crystal  symmetry  theory  atomic volume [Å³/atom]
Hg4MgSTe4  I-4m2, tetragonal  r2SCAN  33